First-principles data

We ran PBEsol on rhombohedral Ti₂AlN (space group R3m, no. 160) and found that its in-plane ρ0 × λ (⊥ c) is 12.77 10⁻¹⁶ Ω m² and its out-of-plane (c-axis) ρλ product is 18.95 10⁻¹⁶ Ω m².

We ran AM05 on tetragonal Ti₃Zn₂Ga (space group P4/mmm, no. 123) and found that its formation energy from the elements is -0.33 eV atom⁻¹.

We ran PBEsol on VTl2F4 (space group I4/mmm) (+1.6% biaxial strain in the (001) plane) and found that its magnetization M is 0.40 μ_B/atom.

We ran SCAN+rVV10 on cubic AgCoP (space group F-43m, no. 216) and found that its atomic volume is 15.1 Å³/atom.

We ran SevenNet-0+D3(BJ) (machine-learned potential) on monoclinic MgSiO₃ (space group P2₁/m, no. 11) and found that its formation energy from the elements is -2.86 eV atom⁻¹. As measured, MgSiO3 (I) has a formation enthalpy of -1548.9 kJ/mol (298.15 K, HF solution calorimetry).

We ran r2SCAN on tetragonal V₃Al (space group P4/mmm, no. 123) and found that its formation energy from the elements is -0.19 eV atom⁻¹.

We ran EAM (force field) on Ti4MoPd (space group P4/mmm) and found that its atomic volume is 17.0 Å³/atom.

We ran PET-MAD-S 1.6 (machine-learned potential) on tetragonal SrPb₄ (space group I4/mmm, no. 139) (remark: without LO-TO splitting) and found that its top zone-centre optical mode is 86 cm-1.

When tetragonal Ti₄Co₂Al₅Ga (space group I4/mmm, no. 139) is calculated with PET-OMat-S (machine-learned potential), the atomic volume is 14.6 Å³/atom.

When monoclinic CdZn₃Se₃Te (space group Cm, no. 8) is calculated with Stillinger-Weber (force field), the atomic volume is 25.3 Å³/atom.

When Hf3ZrO8 (space group P1) is calculated with r2SCAN, the ρ is 9.330 g/cc, the mean distance to the closest neighbouring atom is 2.062 Å, the lattice parameter along the a axis is 5.041 Å, the unit-cell parameter b is 5.069 Å, the lattice constant c is 5.256 Å and the average bond length from Hf to its 7 closest atoms is 2.149 Å.

When tetragonal HfO₂ is calculated with DD-RSH-CAM, the calculated VBM–CBM gap is 7.32 eV. Experimentally, HfO2 (phase not stated) has a band gap of 5.68 eV.

When orthorhombic NbTaAl (space group Imma, no. 74) (on the lattice of NbWAl) is calculated with HSEsol, the electronic density of states near the Fermi level (within about 0.2 eV) is 0.514 states/eV per atom.

When Pb3Sn2SeTe4 (space group R-3m) (+0.8% biaxial strain in the (11-20) plane) is calculated with r2SCAN, the atomic volume is 33.1 Å³/atom.

We ran HISS on tetragonal Al₄CO₄ (space group I-4, no. 82) and found that its bulk modulus B0 is 141 GPa.

We ran r2SCAN+D3(BJ) on tetragonal TiNbGa₂ (space group P4/mmm, no. 123) and found that its formation energy from the elements is -0.47 eV atom⁻¹.

We ran HISS on Hf3In (space group Fmmm) and found that its calculated VBM–CBM gap is 0.00 eV.

We ran WC on tetragonal VMoN (space group P4/nmm, no. 129) and found that its electronic density of states near the Fermi level (within about 0.2 eV) is 0.602 states/eV per atom.

When monoclinic Y₆Sb₃TeSe₂ (space group C2/m, no. 12) is calculated with r2SCAN, the electronic density of states near the Fermi level (within about 0.4 eV) is 0.381 states/eV per atom, the max. Γ phonon freq. (computed cell) is 194.1 cm-1 and the excess enthalpy over a mechanical mixture of P4/mmm Y₂SbTe and P4/mmm Y₂SbSe is -0.719 meV atom⁻¹.

When orthorhombic Sn₄PbS₂Se₃ (space group Imm2, no. 44) is calculated with HISS, the calculated VBM–CBM gap is 0.23 eV.

We ran r2SCAN on tetragonal TiNiAg (space group I4mm, no. 107) and found that its formation energy from the elements is -0.16 eV atom⁻¹.

When rhombohedral Ba₂LaRuO₆ (space group R-3, no. 148) is calculated with r2SCAN (remark: not the ground state), the calculated VBM–CBM gap is 1.01 eV.

When orthorhombic Ba₂Ga₂O₅ (space group Imma, no. 74) is calculated with HSEsol+SOC, the calculated VBM–CBM gap is 2.78 eV.

When hexagonal CaHOBr (space group P6₃mc, no. 186) is calculated with HSE06, the calculated VBM–CBM gap is 5.68 eV.

We ran PBEsol on NbNi2Mg (space group P4/mmm) and found that its elastic stiffness c13 is 74.27 GPa, its elastic stiffness c33 is 167.5 GPa, its elastic stiffness c44 is 47.66 GPa, its unscreened plasma energy averaged over polarisation directions is 4.359 eV, its unscreened plasma energy in the basal plane is 4.512 eV and its intraband plasma frequency ωp (E ∥ c) is 4.036 eV.

We ran PBEsol on BaGaAlSe4 (space group P4/nbm) and found that its lowest optical phonon frequency at Γ (imaginary shown as negative) is 31.96 cm-1.

When tetragonal BeAg₂SnSe₄ (space group I-42m, no. 121) is calculated with PBEsol, the atomic volume is 23.8 Å³/atom.

We ran r2SCAN on marcasite-type RuSb2 (space group Pnnm) and found that its bulk modulus B0 is 127 GPa.

We ran PBEsol on monoclinic Li₃BrICl (space group Cc, no. 9) and found that its formation energy from the elements is -1.62 eV atom⁻¹.

When rhombohedral BaSrS₂O₈ (space group R-3, no. 148) is calculated with HSE06, the calculated VBM–CBM gap is 7.79 eV.

We ran PBEsol+D3(BJ) on monoclinic Rb₃NaAuICl₂ (space group Pm, no. 6) and found that its atomic volume is 33.5 Å³/atom.

When trigonal In₇Sn₂ (space group P-31m, no. 162) (+1.6% biaxial strain in the (11-20) plane) is calculated with HSE12s, the electronic density of states near the Fermi level (within about 0.2 eV) is 0.415 states/eV per atom, the E(ε) − E(0) is 2.982 meV atom⁻¹ and the average in-plane stress (σxx + σyy)/2 (tensile > 0) is 1.186 GPa.